Calculations on the point defect B_{i} in L12 Ni3Ge with r²SCAN yield an E_bind (single B interstitial) of -0.30 eV, a volume change on inserting one B atom of 9.2 Å³ and a Δμ_tot of the cell upon incorporation of a single B atom of -1.53 μB.

Calculations on La4IrO7 (C2/m) with r²SCAN (remark: the magnetic order is undecided) yield a net magnetization of 0.03 μB per atom.

Calculations on NdBiOS2 (P4/nmm) with r2SCAN+rVV10 yield a cell volume per atom of 22.2 Å³/atom.

With r²SCAN, we obtain for Ba7In3O2 (I4/mmm) a modulus of rigidity of 14 GPa and a Young's modulus (Y) of 36 GPa.

With HSE, we obtain for CaB2C6 (Fmm2) a minimum vertical separation between the two lowest conduction bands near the CBM (HSE06, up to 5 eV) of 0.33 eV.

Calculations on Ba3Tl2O (Cmcm) with r2SCAN+rVV10 yield a cell volume per atom of 36.0 Å³/atom.

Calculations on Mn6Fe7(011) (P-1) with r²SCAN yield a surface energy γ of 2.12 J/m^2.

Calculations on As2Te2Se (R-3m) with r2SCAN+rVV10 yield an exfoliation energy (E_exf) of 20.5 meV/Å², an isolated-layer ionization energy IE (work function if metallic) of 5.036 eV, a 2D magnetization M2D of a freestanding layer of 0 μB per nm², a computed difference between the minimum direct gap and the fundamental band gap of the freestanding monolayer of 0.06 eV and a computed band gap increase from bulk to freestanding monolayer of 0.37 eV.

Calculations on CoGe2(201) (Cmce) (spin polarisation off) with GGA-PBEsol yield a surface energy γ of 1.35 J/m^2.

Calculations on MgIn2O4 (Imma) with the study of doping limits (r2SCAN, against HSE06's band edges) yield a CBM energy minus n-type Fermi-level pinning energy of -0.69 eV and a VBM-referenced Fermi energy at the hole-doping limit of 2.04 eV.

With r²SCAN, we obtain for Hf3GeN(130) (Cmcm) a r2SCAN molecular adsorption energy of NH3 of -1.21 eV.

With r²SCAN, we obtain for Al6Ge5 (R-3c) a modulus of rigidity of 50 GPa and a Young's modulus (Y) of 123 GPa.

Calculations on the (110) surface of AgAuGa2Te2Se2 (C2) with r2SCAN+rVV10 yield a surface energy γ of 0.30 J/m^2.

Calculations on BaNb2O6 (Pbam) with r²SCAN yield a bulk elastic modulus of 121 GPa.

With r²SCAN, we obtain for the neutral point defect V_{Mg} in Mg2Ag5Sn (Pbam) a change in total cell magnetization due to one vacancy of 0.00 μB.

Calculations on ordered Na0.5Li0.5Bi (P4/mmm) with r²SCAN yield an average formation energy E_f for a vacancy set of 0.49 eV.

Calculations on CuBe2GaS4 (I-42m) with r²SCAN yield a computed energy gap of 2.48 eV.

With DD-r2SCANH with spin-orbit coupling, we obtain for ordered Ga0.75Al0.25Sb (P-43m) a DD-r²SCANH direct–fundamental gap difference Eg,dir − Eg of 0.04 eV.

With r²SCAN, we obtain for a neutral N vacancy in Sc3GaN (Pm-3m) a change in total cell magnetization due to one vacancy of 0.00 μB.

With HSE, we obtain for KGeON (Pca21) a computed minimum vertical gap between the valence and conduction bands of 4.47 eV and a computed band gap with SOC of 4.47 eV.

With r2SCAN+rVV10, we obtain for TaFe2B2 (I4/mmm) (remark: the magnetic order is undecided) a largest atomic magnetic moment of 1.99 μB, a μ0M of 0.00 T, a modulus of the electron spin polarization P(EF) of 0.00 % and a magnetic energy difference ΔE = E_other − EFM (lowest-energy other order) of -1 meV per magnetic atom.

With r2SCAN+rVV10, we obtain for Cu2HgSiS4 (Pmn21) a ρ_calc of 5.30 g/cm3, an energy relative to competing phases of -5 meV per atom and a cohesive energy of 3.76 eV atom⁻¹. When it is measured, the density is 5.2271 g/cm³ (orthorhombic, X-ray density).

With HSE06+D3, we obtain for Ag2SnTe2S (Cmc21) a cell volume per atom of 28.6 Å³/atom.

With r²SCAN, we obtain for BaZr2O5(011) (Pnma) a surface energy γ of 0.91 J/m^2.

With r²SCAN, we obtain for Co3CuAl4 (P4/mmm) a ρ_calc of 6.14 g/cm3, an energy relative to competing phases of 5 meV per atom, a cohesive energy of 4.52 eV atom⁻¹ and a DOS at EF of 0.23 per eV per atom.

Calculations on LaPd2Pt3 (P6/mmm) with DFT-LDA yield a net magnetization of 0.00 μB per atom.

Calculations on Si3Te2Se (P-3m1) with r2SCAN+rVV10 yield a heat of formation of 0.22 eV atom⁻¹.

With r2SCAN+rVV10, we obtain for BaHgGeTe4 (Ama2) a bulk elastic modulus of 27 GPa.

Calculations on a neutral N vacancy in Th3B2N3 (Cmmm) with r²SCAN yield a change in total cell magnetization due to one vacancy of 0.00 μB.

Calculations on KBaBiO4 (I4mm) with r2SCAN+rVV10 yield a bulk elastic modulus of 88 GPa.

Calculations on the (010) surface of Mn5Al (Cmmm) with RPBE (remark: relaxed again to a volume 8% smaller than its try's) yield a N adsorption energy (RPBE) of -1.80 eV.

Calculations on Mg2NiGe2(31-1) (C2/m) (spin polarisation off) with r²SCAN yield an electron work function of 4.05 eV.